According to DFT (r2SCAN), Sc3Ga5TaO14 (P321) has a volume per atom of 11.4 A^3/atom.

At the DFT (r2SCAN) level, Sr2Ca2P2O (I4/mmm) shows a volume per atom of 24.6 A^3/atom.

At the DFT (r2SCAN) level, La12Co6Ge (Im-3) shows a volume per atom of 27.3 A^3/atom.

According to DFT (r2SCAN), ZnBe3Se4 (P-43m) has a volume per atom of 18.5 A^3/atom.

At the DFT (r2SCAN) level, SrCoGe3 (I4mm) shows a volume per atom of 18.8 A^3/atom.

According to DFT (r2SCAN), CsBaPS4 (Pnma) has a volume per atom of 29.3 A^3/atom.

At the DFT (r2SCAN) level, Ti2Sn3 (Cmce) shows a volume per atom of 20.9 A^3/atom.

According to DFT (r2SCAN), ZrBe2 (P6/mmm) has a volume per atom of 13.7 A^3/atom.

At the r2SCAN+rVV10 level, Ba2Ca2As2O (I4/mmm) shows a volume per atom of 26.6 A^3/atom.

At the r2SCANh level, Ba4Ge3O10 (Cmce) shows a volume per atom of 14.1 A^3/atom.

At the r2SCAN+rVV10 level, BaSi6N8 (Imm2) shows a volume per atom of 11.9 A^3/atom.

At the DFT (r2SCAN) level, CaMn6Sn6 (P6/mmm) shows a volume per atom of 19.7 A^3/atom.

At the r2SCAN+rVV10 level, BaTeS3 (Pnma) shows a volume per atom of 28.2 A^3/atom.

According to DFT (r2SCAN), YNiAl (P-62m) has a volume per atom of 18.1 A^3/atom.

At the DFT (r2SCAN) level, Sr4N2IBr (R-3m) shows a volume per atom of 25.8 A^3/atom.

At the r2SCAN+U level, Mn3Sn(PO4)4 (Pm) shows a volume per atom of 12.0 A^3/atom.